C1 Hf2 N2 Zr1 (C2) (+1.2% biaxial strain in the (001) plane) was studied in SevenNet-0 (machine-learned potential), where its volume equals 12 Å3/atom.

Cd1 Mg1 S1 Se1 (Pmm2) (-2% biaxial strain in the (001) plane) was studied in PET-OMAD-S (machine-learned potential), where its volume equals 25 Å3/atom.

Within r2SCAN+D3(BJ), Al2PAs (P3m1) is found to have a volume of 21 Å3/atom.

Ag2CoMnO4 (I-4m2) was studied in PBEsol, where its volume equals 11 Å3/atom.